First-principles data

With r²SCAN+rVV10, we obtain for tetragonal PtNiSi (space group P4_2/mmc) a formation energy from the elements of -0.56 eV atom⁻¹. With PET-OMat-S+D3(BJ) (machine-learned potential), we obtain for orthorhombic AgHS (space group Aem2) (remark: doubtful: it relaxed to a cell whose proportions differ from the given one's by over 8%) a formation energy from the elements of -0.13 eV atom⁻¹.